Simulation summary

With r²SCAN+rVV10 shifted to the HSE06 gap, we obtain for orthorhombic CsK2BSe3 (Pmmn) an index of refraction along a at a wavelength of 589 nm of 2.04, a refractive index n_b at 589 nm of 1.79 and a refractive index at 589 nm for light polarized along c of 2.08.